Computed values

| formula | space group | functional | result |
|---|---|---|---|
| MnZnSb | P21/m | r²SCAN | logarithmic volume derivative of the magnetic moment 0.70; bulk modulus of elasticity 55.0 GPa |
| LaPdSbO$_6$ | P312 | r²SCAN | Pugh's ratio B/G 2.68; longitudinal speed of sound 5.96 km/s; speed of sound (transverse waves) 2.98 km/s; average sound velocity 3.34 km/s; Debye temperature θ$_D$ 415 K; κ$_{min}$ 1.2 W/(m·K) |
| Na$_3$Cd$_2$PaS$_6$ | C2/m | r²SCAN | first-neighbor distance r(Pa–S) 2.66 Å; first-neighbor distance r(Cd–S) 2.74 Å; first-neighbor distance r(Na–S) 2.86 Å |
| HfTiPd | I4mm | r²SCAN | volume 17.6 A^3/atom |